Compound; Space group; Functional; Δn(ω→0) in the IPA; Static refractive index in the independent-particle approximation
Zr3O3N2; Cmcm; r2SCAN+rVV10 with independent particles and HSE06's gap, at long wavelengths; 0.302; 2.23
chalcopyrite LiAlTe₂; -; r2SCAN with independent particles and HSE06's gap, at long wavelengths; 0.012; 2.40